{"compound": "IrCoBaO6", "space_group": "P312", "method": "r2SCAN+U", "EFG tensor eigenvalue V_zz for Ba [×10²¹ V/m²]": -5.64, "η of the EFG at Ba": 0.13, "size of the Ba NMR quadrupolar coupling C_Q [MHz]": 32.2, "highest ν_NQR(Ba) [MHz]": 16.2, "EFG tensor eigenvalue V_zz for Co [×10²¹ V/m²]": 1.52, "η of the EFG at Co": 0.35}
{"compound": "AgAu7In2Sb2", "space_group": "C2/m", "method": "DFT (r2SCAN)", "D(E_F) with spin-orbit interaction [per eV per atom]": 0.34}
{"compound": "WP4O12", "space_group": "C2/c", "method": "r2SCAN+U shifted to the HSE06 gap", "static index of refraction (electronic only)": 1.73, "ion-clamped dielectric constant": 3.01, "index of refraction at 589 nm": 1.77, "Δn (long-wavelength limit)": 0.089, "optical anisotropy Δn (589 nm)": 0.123, "direct absorption onset at α = 1 μm⁻¹ [eV]": 3.07}
{"compound": "ScPdAs", "space_group": "P-62m", "method": "DFT (r2SCAN)", "nearest-neighbour Pd–As distance [Å]": 2.53, "nearest-neighbour Sc–As distance [Å]": 2.75}